DFT results

## Al₈N₇P (No. 8), neutral Va_N defect (site 6 of 7), 32-atom supercell, referenced to the pure elements
TM results
remark: doubtful: it includes the strain energy of another functional's geometry
E_f: 4.15 eV

## La₂N₄W (No. 70), (001) facet, 9.8 Å thin film
DFT (PBEsol) results
conduction band minimum below the vacuum level: 3.76 eV

## HfMgPt₂Sb₂ (No. 122)
DFT (PBEsol) results
V/N: 20.9 Å³/atom

## Al₁₂As₂GeP₇Sb₂ (No. 1), intermediate pair configuration
DFT-LDA results
remark: doubtful: it includes the strain energy of another functional's geometry
pair binding energy (negative = bound): 0.114 eV

## CaAg2Si2 (I4/mmm), neutral Ag-on-Ca antisite, 25-atom cell, from the pure elements
MACE-MPA-0 (machine-learned potential) results
E_f: 3.09 eV

## ordered Cd₀.₂₅Zn₀.₇₅Te (No. 25)
DFT-LDA results
calculated bandgap: 0.72 eV

## Pt₂SSe₄TaTe (No. 8)
DFT-LDA results
remark: doubtful: it includes the strain energy of another functional's geometry
energy relative to the composition-weighted average of TaPt₂Se₅Te and TaPt₂S₅Te in their Cm forms: 2.701 meV per atom

## Ag₃GaIn₂Se₆ (No. 5), neutral Va_Se defect (site 3 of 6), supercell of 24 atoms
hybrid DFT (HSE06) results
average outward movement of the atoms coordinating the defect site: 0.175 Å
maximum host-atom displacement Δr_max: 0.926 Å

## RaPo3 (P4/mbm), Sb substituting for Po (6-fold site), 1 in 24
DFT (r2SCAN) results
a-axis length: 8.457 Å
lattice constant c: 4.507 Å
mean dopant-site bond length (CN = 2): 2.967 Å
relative change in volume per atom: -0.161 %

## ScAsS4 (I-4)
PET-OMat-S (machine-learned potential) results
V/N: 27.7 Å³/atom

## Al₂GaN₄Y (No. 6)
DD-r2SCANH results
calculated maximum bandgap in the neighbourhood of the Fermi energy: 3.956 eV
calculated energy gap between occupied and unoccupied states: 3.956 eV

## La6CSb2, (111) film, about 12 Å thick (on the ordered crystal's own axes), with Gd for the outermost La
HSE12s results
work function Φ: 3.35 eV

## Hf₂SeTe₅Zr (No. 156), Nb_Hf defect (next to 6 Te), 1-in-8 replacement
HSE06+D3(BJ) results
remark: doubtful: it includes the strain energy of another functional's geometry
substitution energy E_sub: 1.82 eV

## CaMn2Bi2 (P21/m), (010) surface, 6.1 Å film
DFT-LDA results
remark: not the ground state
near-Fermi-level density of states (DOS, window half-width ≈ 0.2 eV): 0.862 states/eV per atom
spin polarisation in the vicinity of the Fermi level: -11.37 %
maximum spin magnetic moment on a single atom: 3.963 Bohr magnetons

## TiTaPt2Cu4 (Pmm2)
DFT (PBEsol) results
V/N: 13.6 Å³/atom

## LaNiRuGe2 (I-4m2), (100) surface, 8.1 Å film
optB88-vdW results
remark: doubtful: the cells may differ in a second way, such as a distortion that only some of them made, so their differences needn't come from the stated change
work function Φ: 3.87 eV

## A15 AlMo₃, Cr_Al defect, 1-in-8 replacement
hybrid DFT (HSE06) results
near-Fermi-level density of states (DOS, window half-width ≈ 0.4 eV): 0.396 states/eV per atom
spin polarisation in the vicinity of the Fermi level: 8.67 %
net spin magnetic moment per cell: 3.558 Bohr magnetons
maximum spin magnetic moment on a single atom: 3.304 Bohr magnetons

## Cu₂RuSc₈ (No. 2), neutral Va_Sc defect (next to 1 Cu and 1 Ru), 33-atom supercell, referenced to the pure elements
DFT (r2SCAN) results
remark: doubtful: a label or description may not fit the structure that was computed
E_f: 2.04 eV

## AuHgKS₂ (No. 2), Cd_Au defect, 1-in-6 replacement
DFT (PBEsol) results
calculated maximum bandgap in the neighbourhood of the Fermi energy: 0.877 eV
calculated energy gap between occupied and unoccupied states: 0.000 eV

## β-Mn2V2O7 (C2/m)
DFT (PBEsol) results
formation energy from the elements: -2.09 eV per atom

## Al₄Ga₃Sr (No. 123)
DFT (r2SCAN) results
near-Fermi-level density of states (DOS, window half-width ≈ 0.4 eV): 0.242 states/eV per atom

## Sn₂SrZn₂ (No. 11), (100) facet, 18.7 Å thin film
DFT (r2SCAN) results
near-Fermi-level density of states (DOS, window half-width ≈ 0.2 eV): 0.246 states/eV per atom

## Cs2AgAuCl2Br4 (I4/mmm), Se substituting for Cl, 1 in 8
DFT (r2SCAN) results
net spin magnetic moment per cell: 1 Bohr magnetons
maximum spin magnetic moment on a single atom: 0.661 Bohr magnetons

## HfMo₈Nb₂ (No. 12)
OFR2 results
near-Fermi-level density of states (DOS, window half-width ≈ 0.4 eV): 0.603 states/eV per atom